Simulation summary

Ta$_{7}$NbW$_{4}$ [No. 71], slab: large; RPBE (remark: +1.51 eV on another face); ΔE_H* − ΔE_N* (RPBE): 1.173 eV